First-principles data

| compound | symmetry | system | method | remark | result |
|---|---|---|---|---|---|
| zinc-blende InP | F-43m | Ga on P's site, charge -1, spin 1/2, about C1 symmetry, nucleus: P with 4 In at 2.55 to 2.62 Å, 4.09 Å from the atom with the most spin | DD-PBE0 on HSE06 geometries | the isotropic part lacks core polarization | isotropic ³¹P hyperfine coupling a 72.2 MHz; axial ³¹P hyperfine coupling b (A∥ = a + 2b) 18.2 MHz |
| an extra B atom in amorphous WN | - | mean over cells, at the most stable site | r2SCAN meta-GGA | a most stable site has a host atom moved to another place, and a lower one may have been missed; a learned potential made the glass | distance from B to the nearest host atom 1.65 Å; coordination number of B 6.7 |
| amorphous mixed oxide of indium, gallium and zinc in the atomic proportions 3:1:1 | - | O atom (bonded to 3 In; 2.39 Å from the defect) at interstitial H (charge -1; as H on metal; nearest metals Zn at 1.9 Å, In at 1.9 Å, In at 2.1 Å, In at 3.1 Å and In at 3.2 Å) | r2SCAN meta-GGA | not checked against measurements; a learned potential made the glass; usually not the lowest form at this charge; includes a lasting rearrangement of the glass; without the cell's charged background, about 0.2 eV higher per unit of positive charge; with the core hole its sign may differ | initial-state O 1s binding-energy shift (relative to its element's mean in the defect-free film) -0.28 eV; initial-state O 1s binding-energy shift (relative to the same atom without the defect) -0.14 eV |
| diamond (C) | - | complex of a nitrogen substitutional and a tin substitutional (N_C–Sn_C), charge -1, Cs symmetry, local vibrational mode: the only one, an asymmetric C-N-C stretch | r2SCAN meta-GGA | - | share of the mode's kinetic energy (on the defect's N) 0.56; share of the mode's kinetic energy (on a C 1.34 Å from the defect's N) 0.24; share of the mode's kinetic energy (on a C 1.35 Å from the defect's N) 0.18; angle of the motion from a ⟨110⟩ direction (for the defect's N) 3 degrees |
| α-quartz SiO2(0001) with 9.7 geminal silanols/nm² and 2.8 added HF/nm² | - | one impact of a neutral 50 eV Ar atom, incident along the normal, on a line that passes 1.49 Å from H 2.4 Å above the top and 1.65 Å from O 1.6 Å above the top, slab at 0 K, at the moment of the greatest force on the projectile | PBEsol on r2SCAN geometries | not checked against measurements; one trajectory, not a mean | potential energy (relative to the slab at rest and the projectile far away) 16.99 eV |
| second transition state in the aqueous cleavage of the Si-B bond of SiH2(OH)-BH3⁻ (a cluster model of boron-doped silicon) by OH⁻ with N(CH3)4⁺ | - | 3 further explicit waters, etchant at 1 mol/L, its parts already together, direct path with no adduct; at this point: Si-O forms, Si-B breaks and 2 H transfers | ωB97M-V/SMD//B3LYP-D4 | - | Si-B Wiberg bond order (bond to the leaving group) 0.17; intrinsic atomic orbital charge on the central Si 1.25 e; intrinsic atomic orbital charge on the leaving B -0.37 e; Si-O Wiberg bond order (forming bond) 0.15 |
| amorphous In-Ga-Zn oxide (In:Ga:Zn = 3:1:2) | - | O atom (neighbours Ga at 1.87 Å (which has 4 O), Zn at 2.19 Å (4 O), In at 2.31 Å (5 O), In at 2.35 Å (5 O); 2.79 Å from the defect) at an O vacancy (charge +2; the missing O was bonded to 3 In and 1 Zn; nearest metals In at 2.4 Å, In at 2.4 Å, In at 2.4 Å, Zn at 2.9 Å and In at 3.2 Å), 1 eV broadening, energy scale calibrated to ZnO's measured peak | LAK with a full core hole on r2SCAN geometries | such values missed their lab check; a learned potential made the glass | onset of the O K-edge absorption (where the cross-section reaches 0.25 Mb) 531.37 eV; centroid of the O K-edge absorption (over 528 to 548 eV) 538.42 eV; peak energy of the O K-edge absorption (1st of 3 peaks) 533.5 eV; peak energy of the O K-edge absorption (2nd of 3 peaks) 540.4 eV; peak energy of the O K-edge absorption (3rd of 3 peaks) 545.9 eV |
| diamond cubic Si | Fd-3m | Au on Si's site next to Te on Si's site, in its lowest form at each charge | HSE06 hybrid DFT | the spin is unsure | transition level above the valence band top at a hydrostatic volume change of -1.5% (+1/0) 0.483 eV; transition level above the valence band top at a hydrostatic volume change of +1.5% (+1/0) 0.477 eV; transition level above the valence band top at -2% biaxial strain in the (001) plane in the most favourable orientation (+1/0) 0.493 eV; transition level above the valence band top at +2% biaxial strain in the (001) plane in the most favourable orientation (+1/0) 0.407 eV; transition level above the valence band top at +1% strain under uniaxial stress along [110] in the most favourable orientation (+1/0) 0.471 eV |
| amorphous Ga-Zn mixed oxide with a molar Ga-to-Zn ratio of 1:2 | - | Ga atom (bonded to 4 O at 1.82 to 1.89 Å), undefected host, quenched structure no. 3 | r2SCAN with semicore states | such values missed their lab check; a learned potential made the glass | quadrupole coupling C_Q of ⁷¹Ga -21.8 MHz |
| Cu | Fm-3m | atomic P_ads on the (111) face, surface: vicinal (557) (no reconstruction), step: type A (close-packed, square microfacet), terrace width: 12.4 Å, coverage: 1 P per 7.6 Å of step, site: terrace-center hcp, coordination: 3 terrace Cu | r2SCAN+rVV10 on rescaled PBEsol geometries | not checked against measurements | energy relative to its best terrace site 0.08 eV |
| amorphous mixed oxide of indium, gallium and zinc in the atomic proportions 1:1:4 | - | In atom (neighbours O at 2.10, 2.14, 2.15, 2.16 and 2.36 Å; nearest metal In at 3.23 Å; 3.93 Å from the defect) at an O vacancy with one H 3.6 Å away (charge 0; as H on metal; the missing O was bonded to 2 In and 2 Zn; the metals nearest to the vacant site are In at 1.9 Å, In at 2.2 Å, Zn at 2.3 Å, Zn at 2.5 Å and In at 3.5 Å) | r2SCAN meta-GGA | not checked against measurements; a learned potential made the glass; it may ionize in a larger cell; this method's Ga and In couplings were 30 to 70% too small in two measured radicals; the isotropic part lacks core polarization; this form is never the stable one in HSE06 | isotropic ¹¹⁵In hyperfine coupling 57.9 MHz; principal ¹¹⁵In hyperfine value (smallest in size) 56.5 MHz; principal ¹¹⁵In hyperfine value (middle in size) 56.8 MHz; principal ¹¹⁵In hyperfine value (largest in size) 60.5 MHz |
| GaSb:S (F-43m, N_S = 5.5×10²⁰ cm⁻³, 3.12% of Sb sites) | - | neutral dopants in a periodic supercell, lattice constants fixed at the undoped r2SCAN+rVV10 values, without SOC | TASK on r2SCAN geometries | not checked against measurements | number of free electrons per dopant 1 |